DFT results

compound  symmetry  case  method  result
tetragonal FeAu  P4/nmm  -  PBEsol+SOC  total magnetic moment per atom 1.3 μB per atom
tetragonal Hf5Mg  P4/mmm  -  MS2  average DOS within approximately ±0.2 eV of the Fermi level 1.039 states/eV per atom
monoclinic Nb6C2ON3  Cm  biaxially strained by +2.4% in the (001) plane, cell otherwise fixed  MS-PBEl  average DOS within approximately ±0.4 eV of the Fermi level 0.156 states/eV per atom
orthorhombic K2Li2HfTe4  C222  -  r²SCAN+D3(BJ)-ATM  volume 34 Å³ per atom